Calculations on Fe substituting for Al at the 180° domain wall on (21-30) in wurtzite AlN (an IDB* with a kink every 2½ cells, whose step moves those kinks, charge 0, one defect per 82 Å² of wall) with r²SCAN+rVV10 (remark: not checked against measurements) yield a defect-to-DW binding energy (positive means attraction) of 0.019 eV and an absolute domain-to-domain energy difference of the defect of 0.000 eV. Calculations on Gd dopant on the Hf site at the 180° (010) domain wall in orthorhombic Pca2_1 HfO2 (with the tetragonal pattern reversed and the polar layers in register, which is locally Pbca, charge -1, defect at (0, 0, 0) of the non-polar parent's cell, one defect per 53 Å² of wall) with HSE06 on r²SCAN+rVV10 geometries (remark: not checked against measurements; uncorrected for its images' field, which can attract the wall) yield a defect-to-DW binding energy (positive means attraction) of 0.053 eV and an absolute domain-to-domain energy difference of the defect of 0.000 eV. With PBEsol on r²SCAN+rVV10 geometries, we obtain for F on the O site at the 180° ferroelectric domain wall on the (100) plane in tetragonal PbTiO3 (with a and b clamped to SrTiO3, charge +1, defect at (0, 0.5, 0.5) of the non-polar parent's cell, one defect per 65 Å² of wall) (remark: not checked against measurements; uncorrected for its images' field, which can attract the wall) a defect-to-DW binding energy (positive means attraction) of 0.078 eV and an absolute domain-to-domain energy difference of the defect of 0.000 eV. Calculations on Nb in place of Ta at the 180° domain wall on (11-20) in R3c LiTaO3 (the Y wall, charge 0, defect at (0, 0, 0) of the non-polar parent's rhombohedral cell, one defect per 81 Å² of wall) with HSE06 on r²SCAN+rVV10 geometries (remark: not checked against measurements) yield a defect-to-DW binding energy (positive means attraction) of -0.008 eV and an absolute domain-to-domain energy difference of the defect of 0.001 eV. With LDA on r²SCAN+rVV10 geometries, we obtain for a missing O atom at the (100) 180° domain wall of ferroelectric orthorhombic ZrO2 (space group Pca2₁) (with the tetragonal pattern kept and the polar layers in register, charge +2, defect at (0.25, 0.75, 0.25) of the non-polar parent's cell, 3-fold O site, one defect per 51 Å² of wall) (remark: not checked against measurements; the defect changes its form as the wall passes; a layer can be half reversed, so the wall's places are only nominal; the wall slides freely from some places; the fixed cell favours places midway through a step; uncorrected for its images' field, which can attract the wall) a defect-to-DW binding energy (positive means attraction) of 0.566 eV. Calculations on Y in place of Hf paired with a vacancy of O at the 180° domain wall on (100) in polar orthorhombic (Pca21) Hf0.5Zr0.5O2 (with the tetragonal pattern reversed and the polar layers in register, cations ordered in planes that alternate along c, charge +1, defect at (0, 0, 0) and (-0.25, -0.25, 0.25) of the non-polar parent's cell, 3-fold O site, one defect per 51 Å² of wall) with LDA on r²SCAN+rVV10 geometries (remark: not checked against measurements; the wall doesn't stay at some places; the wall slides freely from some places; the wall is held partway through a step, so it depends on the defects' spacing; uncorrected for its images' field, which can attract the wall) yield a defect-to-DW binding energy (positive means attraction) of 0.991 eV. Calculations on Mg substituting for Al at the 180° domain wall on (21-30) in wurtzite AlN (an IDB* with a kink every 2½ cells, whose step moves those kinks, charge -1, one defect per 123 Å² of wall) with r²SCAN on r²SCAN+rVV10 geometries (remark: not checked against measurements; uncorrected for its images' field, which can attract the wall) yield a defect-to-DW binding energy (positive means attraction) of 0.064 eV and an absolute domain-to-domain energy difference of the defect of 0.000 eV. With r²SCAN on r²SCAN+rVV10 geometries, we obtain for the Hf-on-Nb substitutional defect at the 180° ferroelectric domain wall parallel to (11-20) in R3c LiNbO3 (the Y wall, charge -1, defect at (0, 0, 0) of the non-polar parent's rhombohedral cell, one defect per 82 Å² of wall) (remark: not checked against measurements; uncorrected for its images' field, which can attract the wall) a defect-to-DW binding energy (positive means attraction) of 0.094 eV and an absolute domain-to-domain energy difference of the defect of 0.000 eV. With PBEsol on r²SCAN+rVV10 geometries, we obtain for substitutional La on the Zr site with a paired O vacancy at the 180° domain boundary on the (010) plane in polar Pca2₁ ZrO2 (with the tetragonal pattern reversed and the polar layers in register, which is locally Pbca, charge +1, defect at (0, 0, 0) and (0.25, -0.25, 0.25) of the non-polar parent's cell, 3-fold O site, one defect per 54 Å² of wall) (remark: not checked against measurements; the defect's form is only metastable; uncorrected for its images' field, which can attract the wall) a defect-to-DW binding energy (positive means attraction) of 0.065 eV and an absolute domain-to-domain energy difference of the defect of 0.001 eV. Calculations on Si in place of Hf at the 180° domain wall on (110) in polar orthorhombic (Pca21) HfO2 (with the tetragonal pattern reversed and the polar layers in register, charge 0, defect at (0, 0, 0) of the non-polar parent's cell, one defect per 73 Å² of wall) with LDA on r²SCAN+rVV10 geometries (remark: not checked against measurements; the wall is held partway through a step, so it depends on the defects' spacing) yield a defect-to-DW binding energy (positive means attraction) of 0.359 eV. Calculations on the Zr-on-Nb substitutional defect at the 180° ferroelectric domain wall parallel to (11-20) in R3c LiNbO3 (the Y wall, charge -1, defect at (0, 0, 0) of the non-polar parent's rhombohedral cell, one defect per 82 Å² of wall) with r²SCAN+rVV10 (remark: not checked against measurements; uncorrected for its images' field, which can attract the wall) yield a defect-to-DW binding energy (positive means attraction) of 0.073 eV and an absolute domain-to-domain energy difference of the defect of 0.000 eV. Calculations on Al replacing a host Hf atom at the head-to-tail 90° domain wall lying in the (011) plane of orthorhombic HfO2 (Pca2_1, No. 29) (a twin that exchanges b and c, by the operation (a,c,b), charge -1, defect at (0.5, 0.5, 0) of the non-polar parent's cell, one defect per 74 Å² of wall) with LDA on r²SCAN+rVV10 geometries (remark: not checked against measurements; the two domains differ here, though by symmetry they shouldn't; the periodic cell distorts the wall's potential step; the wall slides freely from some places; the wall is held partway through a step, so it depends on the defects' spacing; uncorrected for its images' field, which can attract the wall) yield a defect-to-DW binding energy (positive means attraction) of 0.205 eV. Calculations on substitutional La on the Hf site with a paired O vacancy at the 180° domain boundary on the (100) plane in polar Pca2₁ Hf0.5Zr0.5O2 (with the tetragonal pattern kept and the polar layers in register, cations ordered in planes that alternate along c, charge +1, defect at (0, 0, 0) and (0.25, -0.25, -0.25) of the non-polar parent's cell, 3-fold O site, one defect per 51 Å² of wall) with HSE06 on r²SCAN+rVV10 geometries (remark: not checked against measurements; the wall slides freely from some places; the fixed cell favours places midway through a step; the wall is held partway through a step, so it depends on the defects' spacing; uncorrected for its images' field, which can attract the wall) yield a defect-to-DW binding energy (positive means attraction) of 0.235 eV. Calculations on a missing O atom at the (100) 180° domain wall of ferroelectric orthorhombic Hf0.5Zr0.5O2 (space group Pca2₁) (with the tetragonal pattern kept and the polar layers in register, cations ordered in planes that alternate along c, charge +2, defect at (0.25, 0.75, 0.25) of the non-polar parent's cell, 3-fold O site, one defect per 51 Å² of wall) with HSE06 on r²SCAN+rVV10 geometries (remark: not checked against measurements; the defect changes its form as the wall passes; a layer can be half reversed, so the wall's places are only nominal; the periodic cell distorts the wall's potential step; the wall slides freely from some places; the fixed cell favours places midway through a step; uncorrected for its images' field, which can attract the wall) yield a defect-to-DW binding energy (positive means attraction) of 0.659 eV. With HSE06 on r²SCAN+rVV10 geometries, we obtain for Hi⁺ bonded to O at the 180° domain boundary on the (010) plane in polar Pca2₁ ZrO2 (with the tetragonal pattern kept and the polar layers in register, charge +1, defect at (0.25, 0.75, 0.25) of the non-polar parent's cell, 3-fold O site, one defect per 54 Å² of wall) (remark: not checked against measurements; the proton changes its anion as the wall passes; the wall slides freely from some places; a lower form on the path isn't counted; uncorrected for its images' field, which can attract the wall) a defect-to-DW binding energy (positive means attraction) of -0.009 eV. Calculations on a vacancy of O at the head-to-tail 90° domain wall on (101) in tetragonal PbTiO3 (charge +2, defect at (0, 0.5, 0.5) of the non-polar parent's cell, one defect per 89 Å² of wall) with r²SCAN+rVV10 (remark: not checked against measurements; the periodic cell distorts the wall's potential step; uncorrected for its images' field, which can attract the wall) yield a defect-to-DW binding energy (positive means attraction) of 0.064 eV and an absolute domain-to-domain energy difference of the defect of 0.266 eV.